Li2BaMg(PO4)2(01-12) slab (P-3) / DFT-r2SCAN / surface energy: 0.84 J/m²
Ti4TaOs (C2/m), (310) surface / DFT-r2SCAN / surface energy: 2.30 J/m²
Y2NiP2(11-28) slab (P63/mmc), spin polarisation off / DFT-r2SCAN / surface energy: 1.40 J/m²
SrCaMnO4(001) slab (I4mm) / r²SCAN+U / surface energy: 0.77 J/m²
PaHfCo2(012) slab (P21/m), spin polarisation off / DFT-r2SCAN / surface energy: 1.69 J/m²
Y2AsSe(10-17) slab (R-3m) / DFT-r2SCAN / surface energy: 0.93 J/m²
YSc2Te (Cmcm), (001) surface / r²SCAN+rVV10 / surface energy: 1.17 J/m²
TiV2Mo3B4(120) slab (Amm2) / DFT-r2SCAN / surface energy: 3.60 J/m²
Ba2ZnTeO6 (Fm-3m), (111) surface / DFT-r2SCAN (remark: may be polar) / surface energy: 1.48 J/m²
La2CoO4 (P42/ncm), (101) surface / DFT-r2SCAN / surface energy: 1.08 J/m²
CuIn3Se5 (C2221), (001) surface / DFT-r2SCAN / surface energy: 0.42 J/m²
Li3TbTe3 (R-3), (11-23) surface / DFT-r2SCAN / surface energy: 0.32 J/m²